Ruddlesden-Popper Ba2SnO4 (I4/mmm)
functional: an optimally tuned hybrid with spin-orbit coupling
calculated band-gap energy: 5.11 eV

beryllium thorium fluoride (Be2ThF8) (I-4m2)
functional: HSE
calculated band-gap energy: 9.65 eV